Simulation summary

Within r2SCAN+U, orthorhombic CuCsO in Cmcm, orthorhombic is found to have a bulk elastic modulus of 23 GPa. Within r2SCAN meta-GGA, orthorhombic vanadium sesquioxide in Pbcn, orthorhombic is found to have a bulk elastic modulus of 233 GPa. Measurements on V2O3 (R-3c) find a bulk modulus of 173.5 GPa. Within r2SCAN+rVV10, orthorhombic cadmium diarsenide in Pna2_1, orthorhombic is found to have a bulk elastic modulus of 53 GPa. Within r2SCAN+rVV10, YRhTe in F-43m is found to have a bulk elastic modulus of 110 GPa. Within r2SCAN meta-GGA, triclinic Cs4Hf3O9 in P-1, triclinic is found to have a bulk elastic modulus of 44 GPa. Mg4CuAg3Sb4 in P-43m was studied in r2SCAN meta-GGA, where its bulk elastic modulus equals 67 GPa. Within r2SCAN meta-GGA, cubic Al3Zr3N in Fd-3m, cubic is found to have a bulk elastic modulus of 144 GPa. monoclinic V3AlO6F2 in C2/m, monoclinic was studied in r2SCAN+U, where its bulk elastic modulus equals 140 GPa. trigonal Pb2Tl in P-3m1, trigonal was studied in r2SCAN meta-GGA, where its bulk elastic modulus equals 37 GPa. Within r2SCAN meta-GGA, Nb4C3N in Pm-3m is found to have a bulk elastic modulus of 316 GPa. Within r2SCAN+D4, monoclinic TiSe7 in P2_1/m, monoclinic is found to have a bulk elastic modulus of 25 GPa. Within r2SCAN meta-GGA, hexagonal In3Ti5 in P6_3/mcm, hexagonal is found to have a bulk elastic modulus of 99 GPa. Within r2SCAN meta-GGA, monoclinic Y4Ba4K8Se11SI3Br in P2_1/m, monoclinic is found to have a bulk elastic modulus of 30 GPa. Within r2SCAN+U, hexagonal vanadium monoxide in P6_3/mmc, hexagonal is found to have a bulk elastic modulus of 183 GPa. tetragonal GaTl2Ge2Si2BO12 in I-4, tetragonal was studied in r2SCAN meta-GGA, where its bulk elastic modulus equals 56 GPa. Fe7Ga5Al19 in R3 was studied in r2SCAN meta-GGA, where its bulk elastic modulus equals 134 GPa.